Calculations on the reaction HfCp(NMe2)3 → Hf(C5H5)(NMe2)2* + NMe2* (HfCp(NMe2)3 = (cyclopentadienyl)tris(dimethylamido)hafnium) at a full inhibitor layer of 2,2,6,6-tetramethyl-3,5-heptanedione (enol) (bound by Hthd → C11H19O2* + ½ H2; 1.3 per nm²) on bare (111) face of copper (supercell area 1.48 nm², p_gas = 10 Pa) with transition-state theory on r2SCAN+rVV10 (remark: not checked against measurements; an unconfirmed saddle; the inhibitors move aside, over an unknown barrier; the product can fall back, so it assumes a further step that takes 1 s; with estimated vibrations) yield a log10 of the net rate per site in s⁻¹, ignoring competing reactions (150 °C) of -27.7, a log10 of the net rate per site in s⁻¹, ignoring competing reactions (250 °C) of -25.7 and a log10 of the net rate per site in s⁻¹, ignoring competing reactions (350 °C) of -24.3.
Calculations on the reaction RuCpEt(CO)2 → Ru(C5H5)Et(CO)* + CO* (RuCpEt(CO)2 = dicarbonyl(cyclopentadienyl)(ethyl)ruthenium) at a full inhibitor layer of acetic acid (bound by AcOH → C2H3O2* + ½ H2; 7.6 per nm²), less one molecule per cell, on bare (0001) face of ruthenium (supercell area 1.57 nm², p_gas = 10 Pa) with transition-state theory on optB88-vdW//r2SCAN+rVV10 (remark: not checked against measurements; a structure isn't fully relaxed; from a constrained structure, not a true saddle; the final products' energy is unknown; with estimated vibrations) yield a log10 of the net rate per site in s⁻¹, ignoring competing reactions (150 °C) of -25.8, a log10 of the net rate per site in s⁻¹, ignoring competing reactions (250 °C) of -21.4 and a log10 of the net rate per site in s⁻¹, ignoring competing reactions (350 °C) of -18.4.
With transition-state theory on rev-vdW-DF2//r2SCAN+rVV10, we obtain for the reaction N-H* + Ru(tmm)(CO)3 → N-Ru(CO)3(tmm·H)* (Ru(tmm)(CO)3 = tricarbonyl(trimethylenemethane)ruthenium) at a full inhibitor layer of 2,2,6,6-tetramethyl-3,5-heptanedione (enol) (bound by Hthd + NH2* → C11H19O2* + NH3; 1.7 per nm²), less one molecule per cell, on amorphous Si3N4 with 4.3 NH2 and 4.3 NH per nm² (1.16 nm² cell, gas at 10 Pa) (remark: not checked against measurements; from a constrained structure, not a true saddle; its edge-sharing tetrahedra may be unusually reactive; one patch of a glass that a learned potential made; the product can fall back, so it assumes a further step that takes 1 s; the reference layer relaxed to a lower form; the slab has a lower form; the true top may be higher; with estimated vibrations) a log10 of the net rate per site in s⁻¹, ignoring competing reactions (150 °C) of -14.2, a log10 of the net rate per site in s⁻¹, ignoring competing reactions (250 °C) of -14.1 and a log10 of the net rate per site in s⁻¹, ignoring competing reactions (350 °C) of -14.0.
With transition-state theory on HSE06-D3(BJ)//r2SCAN+rVV10, we obtain for the reaction MoCl5 → MoCl4* + Cl* on amorphous MoO3 with 4.1 OH per nm² (a model of molybdenum's native oxide) (1.46 nm² cell, gas at 10 Pa) (remark: r2SCAN+rVV10 missed its lab check on sticking probabilities; an upper limit; from a constrained structure, not a true saddle; its electronic state is in doubt; one patch of a glass that a learned potential made; the product can fall back, so it assumes a further step that takes 1 s; with estimated vibrations) a log10 of the net rate per site in s⁻¹, ignoring competing reactions (150 °C) of 0.0, a log10 of the net rate per site in s⁻¹, ignoring competing reactions (250 °C) of -2.6, a log10 of the net rate per site in s⁻¹, ignoring competing reactions (350 °C) of -4.4 and a log10 of the net rate per site in s⁻¹, ignoring competing reactions (450 °C) of -5.7.
With transition-state theory on rev-vdW-DF2//r2SCAN+rVV10, we obtain for the reaction [C2H2N3]* + HfCp(NMe2)3 → NMe2* + [C2H2N3]Hf(C5H5)(NMe2)2 (HfCp(NMe2)3 = (cyclopentadienyl)tris(dimethylamido)hafnium) at a full inhibitor layer of 1,2,4-triazole (bound by triazole + OH* → C2H2N3* + H2O; 3.4 per nm²), less one molecule per cell, on amorphous SiO2 with 4.1×10¹⁴ OH/cm² (supercell area 1.45 nm², p_gas = 10 Pa) (remark: not checked against measurements; a higher saddle may lie on the way; an unconfirmed saddle; one patch of a glass that a learned potential made; the by-product is still bonded; the slab has a lower form; with estimated vibrations) a log10 of the net rate per site in s⁻¹, ignoring competing reactions (150 °C) of -3.0, a log10 of the net rate per site in s⁻¹, ignoring competing reactions (250 °C) of -3.2 and a log10 of the net rate per site in s⁻¹, ignoring competing reactions (350 °C) of -3.3.
With transition-state theory on HSE06-D3(BJ)//r2SCAN+rVV10, we obtain for the reaction PCl3 → PCl2* + Cl* (opening one of the surface's Si-Ge bonds) on Si0.5Ge0.5(100)-(2×1), with one H on each dimer atom (1.22 nm² cell, gas at 10 Pa) (remark: r2SCAN+rVV10 missed its lab check on sticking probabilities; a lower path may exist; one random arrangement of the alloy; with estimated vibrations) a log10 of the net rate per site in s⁻¹, ignoring competing reactions (150 °C) of -11.4, a log10 of the net rate per site in s⁻¹, ignoring competing reactions (250 °C) of -9.2, a log10 of the net rate per site in s⁻¹, ignoring competing reactions (350 °C) of -7.8 and a log10 of the net rate per site in s⁻¹, ignoring competing reactions (450 °C) of -6.7.
With transition-state theory on ωB97M-V//r2SCAN+rVV10, we obtain for the reaction O-H* + HfCl4 → O-HfCl3* + HCl at a full inhibitor layer of butanethiol (bound by BuSH + OH* → C4H9S* + H2O; 3.1 per nm²) on amorphous Ta2O5 with 4.7 OH per nm² (1.27 nm² cell, gas at 10 Pa) (remark: not checked against measurements; an unconfirmed saddle; one patch of a glass that a learned potential made; the slab has a lower form; with estimated vibrations) a log10 of the net rate per site in s⁻¹, ignoring competing reactions (150 °C) of 1.1, a log10 of the net rate per site in s⁻¹, ignoring competing reactions (250 °C) of 3.3 and a log10 of the net rate per site in s⁻¹, ignoring competing reactions (350 °C) of 4.0.
Calculations on the reaction O-H* + MoCl5 → O-MoCl4* + HCl at a full inhibitor layer of acetic acid (bound by AcOH + OH* → C2H3O2* + H2O; 5.4 per nm²) on amorphous Al2O3 with 7.2×10¹⁴ OH/cm² (supercell area 1.11 nm², p_gas = 10 Pa) with transition-state theory on optB88-vdW//r2SCAN+rVV10 (remark: not checked against measurements; a higher saddle may lie on the way; a product has no bond to the surface, and might desorb; a surface atom is drawn up, over an unknown barrier; an unconfirmed saddle; one patch of a glass that a learned potential made; other bonds change too; the reference layer relaxed to a lower form; the slab has a lower form; with estimated vibrations) yield a log10 of the net rate per site in s⁻¹, ignoring competing reactions (250 °C) of -17.4, a log10 of the net rate per site in s⁻¹, ignoring competing reactions (400 °C) of -14.1 and a log10 of the net rate per site in s⁻¹, ignoring competing reactions (550 °C) of -11.9.
Calculations on the reaction HfCl4 → HfCl3* + Cl* at a full inhibitor layer of acetic acid (bound by AcOH → C2H3O2* + ½ H2; 6.8 per nm²) on bare (0001) face of cobalt (supercell area 1.47 nm², p_gas = 10 Pa) with transition-state theory on r2SCAN+rVV10 (remark: not checked against measurements; from a constrained structure, not a true saddle; the inhibitors move aside, over an unknown barrier; the product can fall back, so it assumes a further step that takes 1 s; the top may be a constrained point on the way into the layer; with estimated vibrations) yield a log10 of the net rate per site in s⁻¹, ignoring competing reactions (150 °C) of -3.2, a log10 of the net rate per site in s⁻¹, ignoring competing reactions (250 °C) of -4.1 and a log10 of the net rate per site in s⁻¹, ignoring competing reactions (350 °C) of -5.4.
With transition-state theory on rev-vdW-DF2//r2SCAN+rVV10, we obtain for the reaction HCOOH → O2CH* + H* (by O-H scission, with the H going to the surface's N) on bare TiN(100) (1.16 nm² cell, gas at 10 Pa) (remark: this method missed its lab check on sticking probabilities; the product can fall back, so it assumes a further step that takes 1 s) a log10 of the net rate per site in s⁻¹, ignoring competing reactions (150 °C) of 4.5, a log10 of the net rate per site in s⁻¹, ignoring competing reactions (250 °C) of 1.6, a log10 of the net rate per site in s⁻¹, ignoring competing reactions (350 °C) of -0.8 and a log10 of the net rate per site in s⁻¹, ignoring competing reactions (450 °C) of -2.5.
Calculations on the reaction O-H* + Hf(NEtMe)4 → O-Hf(NEtMe)3* + HNEtMe (Hf(NEtMe)4 = tetrakis(ethylmethylamido)hafnium) on hydroxylated (-111) surface of monoclinic ZrO2, with 4.5 bridging OH groups per nm² (supercell area 1.33 nm², p_gas = 10 Pa) with transition-state theory on r2SCAN+rVV10 (remark: this method missed its lab check on sticking probabilities; includes a rearrangement of the surface; with estimated vibrations) yield a log10 of the net rate per site in s⁻¹, ignoring competing reactions (150 °C) of 4.1, a log10 of the net rate per site in s⁻¹, ignoring competing reactions (250 °C) of 4.1, a log10 of the net rate per site in s⁻¹, ignoring competing reactions (350 °C) of 4.0 and a log10 of the net rate per site in s⁻¹, ignoring competing reactions (450 °C) of 4.0.
Calculations on the reaction O-H* + Ru(PhEt)(Et-chd) → O-Ru(PhEt)(Et-chd·H)* (Ru(PhEt)(Et-chd) = (1-ethyl-1,4-cyclohexadiene)(ethylbenzene)ruthenium) on amorphous HfO2 with 6.7×10¹⁴ OH/cm² (supercell area 1.19 nm², p_gas = 10 Pa) with transition-state theory on ωB97M-V//r2SCAN+rVV10 (remark: r2SCAN+rVV10 missed its lab check on sticking probabilities; a lower path may exist; a structure isn't fully relaxed; crowded by its periodic images; one patch of a glass that a learned potential made; the product can fall back, so it assumes a further step that takes 1 s) yield a log10 of the net rate per site in s⁻¹, ignoring competing reactions (150 °C) of -8.4, a log10 of the net rate per site in s⁻¹, ignoring competing reactions (250 °C) of -8.1, a log10 of the net rate per site in s⁻¹, ignoring competing reactions (350 °C) of -9.4 and a log10 of the net rate per site in s⁻¹, ignoring competing reactions (450 °C) of -10.4.
With transition-state theory on HSE06-D3(BJ)//r2SCAN+rVV10, we obtain for the reaction Cl* + SiH4 → H* + SiH3Cl on Cl/Si(100)-(2×1) at one Cl per dimer atom (supercell area 1.18 nm², p_gas = 10 Pa) (remark: r2SCAN+rVV10 missed its lab check on sticking probabilities) a log10 of the net rate per site in s⁻¹, ignoring competing reactions (150 °C) of -15.2, a log10 of the net rate per site in s⁻¹, ignoring competing reactions (250 °C) of -11.9, a log10 of the net rate per site in s⁻¹, ignoring competing reactions (350 °C) of -9.7 and a log10 of the net rate per site in s⁻¹, ignoring competing reactions (450 °C) of -8.1.
With transition-state theory on optB88-vdW//r2SCAN+rVV10, we obtain for the reaction [C6H6N]* + MoCl5 → Cl* + [C6H6N]MoCl4 at a full inhibitor layer of aniline (bound by aniline + OH* → C6H6N* + H2O; 4.2 per nm²), less one molecule per cell, on Cu2O(100) with a bridging OH density of 5.6 nm⁻², as a model of the native oxide on Cu (supercell area 1.43 nm², p_gas = 10 Pa) (remark: not checked against measurements; a structure isn't fully relaxed; from a constrained structure, not a true saddle; the adsorbed precursor is ionized, so this holds only at about one per cell; with estimated vibrations) a log10 of the net rate per site in s⁻¹, ignoring competing reactions (250 °C) of -3.3, a log10 of the net rate per site in s⁻¹, ignoring competing reactions (400 °C) of -0.2 and a log10 of the net rate per site in s⁻¹, ignoring competing reactions (550 °C) of 0.1.
Calculations on the reaction [CH3S]* + Mo(CO)6 → [CH3S]Mo(CO)5* + CO at a full inhibitor layer of methanethiol (bound by MeSH → CH3S* + ½ H2; 8.1 per nm²) on bare (110) face of tungsten (supercell area 1.48 nm², p_gas = 10 Pa) with transition-state theory on optB88-vdW//r2SCAN+rVV10 (remark: not checked against measurements; a higher saddle may lie on the way; a product has no bond to the surface, and might desorb; from a constrained structure, not a true saddle; with estimated vibrations) yield a log10 of the net rate per site in s⁻¹, ignoring competing reactions (150 °C) of -32.5, a log10 of the net rate per site in s⁻¹, ignoring competing reactions (250 °C) of -26.8 and a log10 of the net rate per site in s⁻¹, ignoring competing reactions (350 °C) of -22.9.
Calculations on the reaction MoOCl4 → MoOCl3* + Cl* at a full inhibitor layer of trimethoxy(propyl)silane (bound by Si(nPr)(OMe)3 → SiC5H13O2* + CH2O* + ½ H2; 2.0 per nm²), less one molecule per cell, on bare (110) face of molybdenum (supercell area 1.54 nm², p_gas = 10 Pa) with transition-state theory on rev-vdW-DF2//r2SCAN+rVV10 (remark: not checked against measurements; an upper limit; its electronic state is in doubt; with estimated vibrations) yield a log10 of the net rate per site in s⁻¹, ignoring competing reactions (250 °C) of 4.2, a log10 of the net rate per site in s⁻¹, ignoring competing reactions (400 °C) of 4.1 and a log10 of the net rate per site in s⁻¹, ignoring competing reactions (550 °C) of 4.1.